DFT results

When Pb3Zn3S2Se4 in No. 8 is calculated with mBJ, the mean electron mass is 0.62 m_e.
We ran GFN1-xTB (tight binding) on ScB3N4 in No. 38 (remark: doubtful) and found that its mean electron mass is 9.27 m_e.
We ran r²SCAN on a sheet of GeSb2Te4 (-2% uniaxial strain along a shortest lattice vector) (remark: doubtful: the k-points may have missed a band edge, or a crossing of bands) and found that its mean electron mass is 2.12 m_e.
When KBe2BO3H2 in No. 155 is calculated with GGA-PBEsol, the mean electron mass is 0.74 m_e.
We ran HISS on Ta2Pd2AlIn in No. 115 (remark: doubtful) and found that its mean electron mass is 0.32 m_e.
When Mg2CdHgSeTe3 in No. 6 is calculated with EV93, the mean electron mass is 0.16 m_e.
We ran r²SCAN on Cd4ZnHgSe6 in P1 and found that its mean electron mass is 0.07 m_e.
We ran r²SCAN on AgPbSeF in No. 129 (-2% biaxial strain in the (001) plane) (remark: doubtful: two programs disagree under PBEsol) and found that its mean electron mass is 0.65 m_e.
When BaLa2Nb2O9 in No. 139 (+1% uniaxial strain along [100], other dimensions held) is calculated with r²SCAN, the mean electron mass is 0.46 m_e.
We ran r2SCAN+rVV10 on MgSn2I6 in No. 12 (on the lattice of MgGe2I6) and found that its mean electron mass is 0.47 m_e.
When Ar (solid, Fm-3m) is measured, the electron mass is 0.45 m_e (from Wannier series of CH3I impurity, impurity exciton spectra). When hcp Ar in No. 194 is calculated with vdW-DF3-opt2, the mean electron mass is 0.55 m_e.
We ran r2SCAN+D4 on C16H6S6 in No. 15 (at 0.5 GPa) and found that its mean electron mass is 2.77 m_e.
When ordered Zn0.5Cd0.5Te in No. 115 (+3% uniaxial strain along [110]) is calculated with r2SCAN-L, the mean electron mass is 0.10 m_e.
We ran TASK on Sr3ZrTi2O9 in P-3m1 and found that its mean electron mass is 0.70 m_e.
We ran r2SCAN+rVV10 on PtZr2S3Se3 in No. 146 (remark: doubtful) and found that its mean electron mass is 1.12 m_e.
We ran GGA-PBEsol on Mg5B3O9F in No. 8 and found that its mean electron mass is 0.46 m_e.